Calculated properties

- CuSeCl (Cmce): r²SCAN+rVV10 energy of formation -0.40 eV/atom
- Pd5SnBi (P4/mmm), 119Sn Mössbauer spectrum: DFT (r2SCAN) isomer shift against CaSnO3 or SnO2 (Sn) 1.55 mm/s, quadrupole splitting (Sn) 0.21 mm/s, field gradient Vzz (Sn) -2.54 ×10²¹ V/m², field gradient's asymmetry (Sn) 0.00
- Ba2GeSe (Cmcm): r²SCAN+rVV10 computed band gap 0.00 eV
- Ti4NbB6 (Cmmm): DFT (r2SCAN) energy of formation -0.92 eV/atom
- LaAg2 (Imma): DFT (r2SCAN) field gradient Vzz (La) 6.49 ×10²¹ V/m², field gradient's asymmetry (La) 0.38, quadrupole coupling size (La) 32.3 MHz, highest NQR line (La) 6.83 MHz, field gradient Vzz (Ag) 8.33 ×10²¹ V/m², field gradient's asymmetry (Ag) 0.07
- V13Fe3 (Amm2): DFT (r2SCAN) mean Bader charge (V) 0.27 e, mean Bader charge (Fe) -1.18 e
- HfPd7As2 (I4/mmm): DFT (r2SCAN) volume 16.4 Å³/atom
- TiCr3Al2C2 (P3m1): DFT (r2SCAN) resistivity times mean free path along worst axis 255 ×10⁻¹⁶ Ω m²